formula, space group, case, theory, remark, result
zincblende boron monophosphide, "F-43m, #216", "W_{B} defect, q = +1, S = 2/2, without phonon–carrier scattering, n_def = 1×10²⁰ cm⁻³", r2SCAN + T-matrix and Boltzmann transport, this method missed its lab check on dopants that give free carriers; leaves out scattering by the defect's spin or reorientation, lattice thermal conductivity at room temperature with a boundary scattering length of 20 nm 24.6 W/(m K); lattice thermal conductivity at room temperature with a boundary scattering length of 100 nm 49.9 W/(m K); lattice thermal conductivity at room temperature with a boundary scattering length of 1000 nm 73.1 W/(m K)
beta-trisilicon tetranitride, -, "Mg_{Si} defect, N_defect = 1e20 cm^-3, charge state -2, free-carrier scattering omitted", HSE06 (partly with r2SCAN force constants) + T-matrix and Boltzmann transport, the same calculation in r2SCAN missed its lab check on dopants that give free carriers; the defect's scattering is probably a little low; this method makes the pure crystal's conductivity far too high, "κL (⊥ c, 300 K) 83.2 W/(m K); κph(300 K) along c 153 W/(m K)"
wurtzite aluminium nitride, "P6_3mc, #186", "Sb_{Al} defect, q = +2, defect density 1×10²⁰ cm⁻³, without phonon-carrier scattering, orientational average", HSE06 (partly with r2SCAN force constants) + T-matrix and Boltzmann transport, the same calculation in r2SCAN missed its lab check on dopants that give free carriers; the defect's scattering is probably a little low, lattice thermal conductivity at room temperature with a boundary scattering length of 20 nm 27.9 W/(m K); lattice thermal conductivity at room temperature with a boundary scattering length of 100 nm 54.9 W/(m K); lattice thermal conductivity at room temperature with a boundary scattering length of 1000 nm 83.1 W/(m K)
diamond-cubic Ge, Fd-3m, "O on Ge's site, charge -2, O relaxed off the site, like an interstitial beside a vacancy, no free-carrier scattering, 1e20 defects/cm³", PBEsol (partly with r2SCAN force constants) + T-matrix and Boltzmann transport, "the same calculation in r2SCAN missed its lab check on dopants that give free carriers; rough, as its electronic state depends on the k-points; the host's gap nearly or wholly closes in this functional; rough, as it relaxed to another structure than r2SCAN's; that move may be an artifact of one k-point; rough, as its distortion may be an artifact of one k-point", lattice thermal conductivity at room temperature with a boundary scattering length of 20 nm 4.74 W/(m K); lattice thermal conductivity at room temperature with a boundary scattering length of 100 nm 7.37 W/(m K); lattice thermal conductivity at room temperature with a boundary scattering length of 1000 nm 9.94 W/(m K)
diamond cubic Si, Fd-3m, "Al on Si's site, charge -1, no free-carrier scattering, 1e20 defects/cm³", PBEsol (partly with r2SCAN force constants) + T-matrix and Boltzmann transport, the same calculation in r2SCAN missed its lab check on dopants that give free carriers, lattice thermal conductivity at room temperature with a boundary scattering length of 20 nm 13.7 W/(m K); lattice thermal conductivity at room temperature with a boundary scattering length of 100 nm 29.3 W/(m K); lattice thermal conductivity at room temperature with a boundary scattering length of 1000 nm 56.0 W/(m K)
zincblende carborundum, -, "Zn_{Si} defect, N_defect = 1e20 cm^-3, charge state -2, free-carrier scattering omitted", PBEsol (partly with r2SCAN force constants) + T-matrix and Boltzmann transport, the same calculation in r2SCAN missed its lab check on dopants that give free carriers; may not be converged in the phonon mesh, phonon thermal conductivity at room temperature with the defect's mass mismatch but unchanged force constants 270 W/(m K)
zinc-blende InAs, F-43m, "Sn on In's site, charge +1, no free-carrier scattering, 1e20 defects/cm³", PBEsol (partly with r2SCAN force constants) + T-matrix and Boltzmann transport, the same calculation in r2SCAN missed its lab check on dopants that give free carriers; the defect's scattering is probably a little low; the host's gap nearly or wholly closes in this functional, κ_lat at room temperature with the defect modeled as a pure force-constant perturbation 18.9 W/(m K)
zincblende gallium monophosphide, "F-43m, #216", "W_{Ga} defect, N_defect = 1e20 cm^-3, charge state -1, free-carrier scattering omitted", r2SCAN + T-matrix and Boltzmann transport, this method missed its lab check on dopants that give free carriers; the defect's scattering is probably a little low, κ_lat at room temperature with the defect modeled as a pure force-constant perturbation 79.5 W/(m K)